Simulation summary

PBEsol+DMFT gives substitutional Ga on the Ni site (Ga_Ni) (next to 8 Al, 5 Ni and 1 Ru) in RuCo2Ni3Al6 in Pmm2, No. 25 (1 out of 6) a maximum dynamically screened moment of a d shell in the paramagnetic state of 0.327 μ_B and a maximum equal-time d-shell moment of 1.356 μ_B.